First-principles data

Crystal	Symmetry	Case	Method	Remark	Electron band mass [mₑ]
K4NaAgCl6	Cmmm	-	PBE	-	0.52
monoclinic sodium chromite	C2/m	+1.5% isotropic strain within the (001) plane	PBEsol	doubtful	1.46
NaCuO	P4/mmm	-	PBE+U	-	0.47
tetragonal Sr2HfSnO6	I4/m	-	mBJ	-	0.53